δ-gadolinium disilicate [Pnma, no. 62] (ion: Cu, by: interstitial, directions: 1) was studied in a search for hops corrected in HSE06 (with a learned potential, which alone relaxed some or all structures), where its migration barrier for interstitial Cu along the easiest path, by HSE06 equals 1.68 eV. orthorhombic GeHfO5Rb2 [Cmcm, no. 63] was studied in r²SCAN, where its density equals 6.13 g/cm³, its energy above competing phases equals -15 meV/atom and its cohesive energy equals 5.43 eV/atom. Within r²SCAN, monoclinic HfI8Zr [P2, no. 3] is found to have a net magnetic moment of 0.00 μB per atom. Interstitial H in ScFeGa5 [P4/mmm] was studied in r²SCAN, where its binding energy of one added H atom equals -0.61 eV, its volume that one added H atom takes up equals 1.0 Å³ and its change of the cell's net moment with one H atom added equals 0.47 μB. orthorhombic CuPS [Pnma, no. 62] was studied in HSE, where its theoretical least direct gap equals 0.71 eV. tetragonal Ba3SiO5 (tribarium silicate) [I4/mcm, no. 140] was studied in r²SCAN, where its mean surface energy of the equilibrium shape equals 0.78 J/m², its share of the equilibrium shape on its main form of face equals 58 %, its flatness of the equilibrium shape equals 1, its elongation of the equilibrium shape equals 1.04, its sphericity of the equilibrium shape equals 0.92 and its formation energy of a 5 nm particle equals -3.050 eV per atom. orthorhombic RuV5 [Cmmm, no. 65] was studied in r²SCAN, where its theoretical band gap equals 0.00 eV. Within r²SCAN, orthorhombic CuNbS3 [Pnma, no. 62] is found to have a volume of 21.3 Å³ per atom. Within r2SCAN+rVV10, trigonal GeISbTe2 [P321, no. 150] is found to have a bulk modulus of 24 GPa. Within r²SCAN, the monoclinic Be2GaN5Si2 (100) surface [Cc, no. 9] (remark: may be polar) is found to have a surface energy of 2.68 J/m². monoclinic Mo5O18WY6 [P2_1, no. 4] was studied in r2SCAN+U, where its shear modulus equals 70 GPa and its Young's modulus equals 186 GPa. tetragonal Al2As4SiZn [I-42m, no. 121] was studied in HSE, where its volume equals 22.3 Å³ per atom.